Calculated properties

We ran DFT-r2SCAN on tetragonal BaIrSi3(103) surface [No. 107] and found that its surface energy is 0.99 J/m².